{"formula": "free-standing (111) slab of monoclinic (P21/c) ZrO₂ with 6 cation layers", "case": "bare, doped with 1 Ge for Zr per 49 Å² cell, dopants in the second cation layer", "xc": "r2SCAN+rVV10", "remark": "not checked against measurements", "mean effective coordination number of Ge": 5.5, "mean bond length of Ge [Å]": 1.911, "mean Bader charge of Ge [e]": 2.51, "mean change in the bond vectors far from the dopants [Å]": 0.02}